Computed values

- monoclinic HfO2 (space group P21/c): PBEsol structural energy difference relative to the Pca21 form -20.36 meV per atom